Computed values

Q: What does r2SCAN+D3(BJ)-ATM give for trigonal Sc₆O [P3̄1m] (ε = -4.5% along [0001], all other strain components zero)?
A: The density of electronic states g(E) within roughly 0.2 eV on either side of the Fermi level is 1.295 states/eV per atom, the ΔE vs. the undeformed cell is 18.12 meV per atom and the uniaxial stress σ (positive in tension) is -6.586 GPa.

Q: What does LDA give for tetragonal Pt₂Mo₅W [P4̄m2] (remark: doubtful)?
A: The density of electronic states g(E) within roughly 0.2 eV on either side of the Fermi level is 1.033 states/eV per atom.

Task: estimate the LAK result for hexagonal Hf₂GeN [P6₃/mmc] ((0001) in-plane biaxial strain of -1.2%).
Answer: density of electronic states g(E) within roughly 0.2 eV on either side of the Fermi level 0.325 states/eV per atom, ΔE vs. the undeformed cell 3.242 meV per atom and average in-plane stress (tensile positive) -2.801 GPa

Task: estimate the optB86b-vdW result for tetragonal GaIr₂TiLa [I4̄m2].
Answer: density of electronic states g(E) within roughly 0.2 eV on either side of the Fermi level 0.830 states/eV per atom

Q: What does HSE06 give for orthorhombic ZnCdPt₂ [Pmmm]?
A: The density of electronic states g(E) within roughly 0.2 eV on either side of the Fermi level is 0.173 states/eV per atom and the mean Fermi speed is 12.67 10⁵ m/s.

Task: estimate the HSE06 result for ε-Hf₃N₂.
Answer: density of electronic states g(E) within roughly 0.2 eV on either side of the Fermi level 0.206 states/eV per atom

Task: estimate the LDA result for hexagonal RuTiGe [P6̄2m].
Answer: density of electronic states g(E) within roughly 0.2 eV on either side of the Fermi level 0.637 states/eV per atom

Task: estimate the rVV10 result for tetragonal MnPb₂O₂Cl₂ [I4/mmm].
Answer: density of electronic states g(E) within roughly 0.2 eV on either side of the Fermi level 0.305 states/eV per atom, spin polarization near EF -56.27 %, Voigt–Reuss–Hill shear modulus 21.99 GPa, Hill-averaged Young's modulus 58.07 GPa, stiffness matrix element C11 87.79 GPa and stiffness matrix element C12 59.70 GPa

Q: What does rev-vdW-DF2 give for WNi3 [I4/mmm]?
A: The density of electronic states g(E) within roughly 0.2 eV on either side of the Fermi level is 0.705 states/eV per atom and the mean Fermi speed is 3.067 10⁵ m/s.

Q: What does PBEsol+SOC give for hexagonal SnNiMo [P6₃/mmc]?
A: The density of electronic states g(E) within roughly 0.2 eV on either side of the Fermi level is 1.234 states/eV per atom.

Task: estimate the MS-PBEl result for trigonal Y₃PBi₂ [P3̄m1].
Answer: density of electronic states g(E) within roughly 0.2 eV on either side of the Fermi level 0.199 states/eV per atom

Task: estimate the PBEsol result for orthorhombic GaCu₅ [Cmmm] ((001) in-plane biaxial strain of -1%).
Answer: density of electronic states g(E) within roughly 0.2 eV on either side of the Fermi level 0.310 states/eV per atom, ΔE vs. the undeformed cell 1.414 meV per atom and average in-plane stress (tensile positive) -1.510 GPa

Task: estimate the LDA result for monoclinic KRbO₆ [C2/m].
Answer: density of electronic states g(E) within roughly 0.2 eV on either side of the Fermi level 1.529 states/eV per atom

Q: What does PBEsol give for zinc-blende cobalt mononitride?
A: The density of electronic states g(E) within roughly 0.2 eV on either side of the Fermi level is 0.705 states/eV per atom and the mean Fermi speed is 5.068 10⁵ m/s.

Q: What does r²SCAN give for rhombohedral NbYN₂ [R3̄m]?
A: The density of electronic states g(E) within roughly 0.2 eV on either side of the Fermi level is 0.365 states/eV per atom, the mean Fermi speed is 5.356 10⁵ m/s, the direction-averaged ωp is 5.369 eV, the unscreened plasma energy in the basal plane is 5.903 eV, the Drude plasma frequency for light polarized along c is 4.099 eV and the ρ × λ (directional average) is 10.92 10⁻¹⁶ Ω m².

Q: What does LDA give for cubic CuV₃N [Pm3̄m]?
A: The density of electronic states g(E) within roughly 0.2 eV on either side of the Fermi level is 1.053 states/eV per atom.

Task: estimate the LDA result for rhombohedral Sc₂MnO [R3m].
Answer: density of electronic states g(E) within roughly 0.2 eV on either side of the Fermi level 0.754 states/eV per atom, mean Fermi speed 2.473 10⁵ m/s, spin polarization near EF -17.11 % and maximum local spin moment 3.538 μ_B

Q: What does optB88-vdW give for orthorhombic PbCdAg₂S₂Se₂ [Fmm2]?
A: The density of electronic states g(E) within roughly 0.2 eV on either side of the Fermi level is 0.290 states/eV per atom.

Task: estimate the MS-B86bl result for epsilon-Ag3Sn [Pmmn].
Answer: density of electronic states g(E) within roughly 0.2 eV on either side of the Fermi level 0.275 states/eV per atom

Q: What does HSE06 give for trigonal MoW₃NbC₅ [P3m1]?
A: The density of electronic states g(E) within roughly 0.2 eV on either side of the Fermi level is 0.207 states/eV per atom.

Task: estimate the LAK result for tetragonal Ni₂BaP₄ [I4/mmm].
Answer: density of electronic states g(E) within roughly 0.2 eV on either side of the Fermi level 0.395 states/eV per atom

Task: estimate the OFR2 result for gamma′-PtFe₃N.
Answer: density of electronic states g(E) within roughly 0.2 eV on either side of the Fermi level 0.741 states/eV per atom, spin polarization near EF -69.31 % and maximum local spin moment 2.603 μ_B

Q: What does PBEsol give for MoRh2 [P63/mmc]?
A: The density of electronic states g(E) within roughly 0.2 eV on either side of the Fermi level is 1.014 states/eV per atom, the Voigt–Reuss–Hill shear modulus is 84.31 GPa, the Hill-averaged Young's modulus is 230.3 GPa, the stiffness matrix element C11 is 467.8 GPa, the stiffness matrix element C12 is 263.5 GPa and the stiffness matrix element C13 is 162.2 GPa.

Task: estimate the r2SCAN-L result for cubic CrMoV₂ [Fm3̄m] ([110] axis strained uniaxially by +0.75%).
Answer: density of electronic states g(E) within roughly 0.2 eV on either side of the Fermi level 0.894 states/eV per atom, mean Fermi speed 4.819 10⁵ m/s, ΔE vs. the undeformed cell 0.356 meV per atom and uniaxial stress σ (positive in tension) 0.967 GPa